formula & method & remark & result \\
\hline
a-NbLaAlBiOx (Nb:La:Al:Bi = 41:26:20:13) & r2SCAN+rVV10 & a learned potential made the glass & density 5.471 g/cm³; Young's modulus 82.7 GPa; mean coordination of the cations 5.86; mean bond length 2.170 Å; formation energy -3.02 eV/atom \\
a-ZnInAlOx (Zn:In:Al = 63:22:15) & r2SCAN+rVV10 & a learned potential made the glass & density 5.468 g/cm³; Young's modulus 99.9 GPa; mean coordination of the cations 4.48; mean bond length 2.003 Å; formation energy -1.87 eV/atom \\
a-Ge–Si–Te–Se (11 at.% Ge, 37 at.% Si, 13 at.% Te and 39 at.% Se) & r2SCAN+rVV10 & a learned potential made the glass & density 3.783 g/cm³; Young's modulus 26.5 GPa; mean coordination 2.94; mean bond length 2.393 Å; formation energy -0.174 eV/atom \\
a-Si:H (45 at.% H, 1.691 g/cm3) & DFT-r2SCAN & a learned potential made the glass & static dielectric constant 7.88 \\
a-Zr-Si-O-N (cation ratio Zr:Si = 57:43, N/(N+O) = 0.32) & r2SCAN+rVV10 & a learned potential made the glass & density 4.452 g/cm³; Young's modulus 134 GPa; mean coordination of the cations 5.24; mean bond length 2.003 Å; formation energy -2.67 eV/atom \\
a-Sb–Se–S (40 at.% Sb, 54 at.% Se and 6 at.% S) & r2SCAN with HSE06's shift & a learned potential made the glass; this method failed a lab check: Tauc gap, between like materials & calculated Tauc gap 1.42 eV \\
a-SiCN (atomic ratio Si:C:N = 54:6:40, 2.548 g/cm3) & DFT-r2SCAN & a learned potential made the glass & static dielectric constant 11.1 \\
amorphous Zn51In49 oxide & r2SCAN with HSE06's shift & a learned potential made the glass & refractive index at 633 nm 2.170 \\